Compound	Symmetry	Case	Method	Remark	Result
the gas-phase dissociative ionization e⁻ + ZnCl(NMe2) → ZnCl + NMe2⁺ + 2 e⁻	-	-	B2GP-PLYP-D3(BJ)//ωB97X-D3(BJ)	not checked against measurements; a ground state's spin is unsure; the ion is taken intact, though it has a lower isomer	thermodynamic threshold energy at 0 K 11.66 eV
an extra Mg atom in amorphous SiO2 of low density	-	charge +2, mean over cells	DD-PBE0 on r2SCAN geometries	not checked against measurements; the glass is a bond-switching model	effective migration barrier over 10 Å, measured from the lowest site 1.26 eV
diamond cubic Si	Fd-3m	Ba on Si's site	DD-RSH-CAM	not converged with the cell's size	ZPL (e⁻ capture at q = +1) 0.66 eV
clean (100)-oriented TiN surface	-	Mo(C6H6)2 adsorbed on a full inhibitor layer of butanethiol (bound by BuSH → C4H9S* + ½ H2; 5.6 per nm²), 1.78 nm² cell	optB88-vdW//r2SCAN+rVV10	not checked against measurements; a structure isn't fully relaxed; its electronic state is in doubt; the reference layer relaxed to a lower form	adsorption energy of the intact molecule, negative when bound -0.46 eV